Calculated properties

[Fe(C2H7NO)2(H2O)2]2+ (solvent: water), octahedral, quintet, ligand bound by 2 alcohol OH and 2 amine N, protonated at coordinated alcohol O ×2; ligand, in any protonation state: ethanolamine by B3LYP-D4/C-PCM with no outer waters -> shortest Fe–N(amine) bond length 2.168 Å, longest bond from Fe to a ligand amine N 2.177 Å, shortest bond length from Fe to the ligand's alcohol OH 2.197 Å, longest bond length from Fe to the ligand's alcohol OH 2.249 Å, shortest Fe–OH2 bond length 2.149 Å, greatest iron–oxygen bond length to an aqua ligand 2.167 Å
ZrO2(-111) (monoclinic, fluorinated surface, 18.0 F/nm²), reaction Zr* + 4 F* + CO(g) → Zr vacancy + ZrF4(CO)(g) at a top Zr atom (originally bonded to 6 F; already out on the surface, 6.4 Å from its lattice site), rebuilt surface structure, A_cell = 1.33 nm² by RPBE//r²SCAN+rVV10 (remark: not checked against measurements; the surface has many rebuilt forms, and lower ones may exist; the surface is metastable, as it has a lower form) -> net reaction energy per atom removed 0.80 eV
TiAlN2 (I4_1/amd), Cl trapped at a vacancy of Al by r²SCAN+rVV10 on rescaled r²SCAN geometries (remark: not checked against measurements; the small cell strains the interstitial, raising its energy; the lone vacancy reconstructs, with one Ti atom moved from its own site to a site of Al) -> log₁₀ cv for 50% Cl trapping at 100 °C (cv in vacancies per host atom) -23.2, log₁₀ cv for 50% Cl trapping at 400 °C (cv in vacancies per host atom) -12.7, log₁₀ cv for 50% Cl trapping at 800 °C (cv in vacancies per host atom) -7.8
slab of Pca2_1 Hf0.5Zr0.5O2(001) in contact on both sides with the Si face of short-circuited CoSi2(001) electrodes, 8 cation planes thick, ordered alloy, fluorite-type CoSi2 strained to fit the film, abrupt single-domain model, polarization counted from cubic fluorite, with 1/2 N added for each outermost cation at its top interface by LDA on r²SCAN+rVV10 geometries (remark: not checked against measurements; the electrode is strained by up to 5.1%) -> ΔΦBn (mean of top and bottom interfaces, up minus down polarization) -0.15 eV, [E(P↑) − E(P↓)]/A 0.59 J/m²
H-terminated Si(100)-(2×1) (one H per dimer atom), Cl atom (in Cl2Sb; bonded to Sb; one of 2 alike) of the adsorbed product of the step Si-H* + SbCl3 → Si-SbCl2* + HCl, surface coverage 0.85 nm⁻² by r²SCAN+rVV10 (remark: the product may have lower forms) -> interatomic distance between bonded Cl and Sb atoms 2.37 Å, z − z(top heavy atom of the adsorbate-free surface) 2.0 Å
a-GaZnO (Ga:Zn = 1:5), Zn atom (with a share of the trapped electrons; neighbours O at 1.99, 2.00 and 2.12 Å; nearest metal Ga at 2.43 Å; 2.71 Å from the defect) at interstitial H (charge -1; as a hydroxyl; nearest metals Zn at 2.4 Å, Zn at 2.6 Å, Zn at 2.7 Å, Zn at 2.7 Å and Zn at 2.7 Å) by HSE06 ΔSCF on r²SCAN geometries (remark: not checked against measurements; a learned potential made the glass; metals trap two of the electrons, and in HSE06 such forms are almost never as stable as charge +1; includes a lasting rearrangement of the glass; without the cell's charged background, about 0.2 eV higher per unit of positive charge) -> Zn 2p XPS binding energy shift vs. the mean over Zn atoms in the defect-free film -0.11 eV
Nb GB diffusion in bcc Mo (along the Σ3(112)[1-10] STGB) by r2SCAN (remark: this method missed its lab check) -> energy difference between substitutional Nb and the most stable state of Nb there 0.00 eV, E(Nb_Mo + V_Mo pair) − E(most stable Nb state there) 2.57 eV
beta-Ga2O3 (C2/m), Re on Ga's site, charge +2, spin 1, on the Ga site with 6 O at a mean 2.00 Å, about C1 symmetry, nucleus: Ga with 6 O at 1.90 to 2.18 Å, 3.14 Å from the atom with the most spin by r²SCAN on HSE06 geometries (remark: the isotropic part lacks core polarization; in a test radical the isotropic part was over 25% off the all-electron value) -> gallium-69 contact hyperfine constant 77.3 MHz, ⁶⁹Ga anisotropic hyperfine parameter b (A∥ = a + 2b) 2.03 MHz
aqueous conversion of [Y(C5H7O2)(OH)(H2O)5]⁺ (square antiprismatic, singlet, ligand bound by 2 carbonyl O) to [Y(C5H7O2)(OH)(H2O)4]⁺ (pentagonal bipyramidal, singlet, ligand bound by 2 carbonyl O), balanced by liquid water; ligand, in any protonation state: acetylacetonate by r²SCAN-D4/SMD//B3LYP-D4 with no outer waters (remark: not checked against measurements) -> ΔG°(25 °C) -2.0 kJ/mol
a-HfO2/a-In3GaZn2O8 stack, In atom (bonded to 3 O at 2.15 to 2.45 Å; 1.6 Å from the defect's centre; 0.5 Å into the amorphous In3GaZn2O8 from the interface) at an O vacancy (charge 0; 0.7 Å into the amorphous In3GaZn2O8 from the interface) in a stack by HSE06 (remark: one small model of the interface) -> net charge on In from ground-state IAO population analysis 0.57 e
gaseous WOCl, name: chlorooxotungsten by binary-encounter-Bethe (BEB) theory on G0W0 levels//ωB97X-D3(BJ) (remark: not checked against measurements) -> σ_ion (total, electron impact, 70 eV) 10.1 Å², σ_ion (total, electron impact, 100 eV) 9.85 Å², σ_ion (total, electron impact, 200 eV) 7.88 Å², σ_ion (total, electron impact, 500 eV) 4.67 Å², σ_ion (total, electron impact, 1000 eV) 2.84 Å²
aqueous conversion of [Ta(C2H2O3)(OH)4]⁻ (distorted octahedral, singlet, ligand bound by 1 alcohol O and 1 carboxyl O) to [TaO(C2H2O3)(OH)2]⁻ (square pyramidal, singlet, ligand bound by 1 alcohol O and 1 carboxyl O), balanced by liquid water; ligand, in any protonation state: glycolate by ωB97M-V/SMD//B3LYP-D4 with no outer waters (remark: not checked against measurements) -> ΔG°(25 °C) 11.5 kJ/mol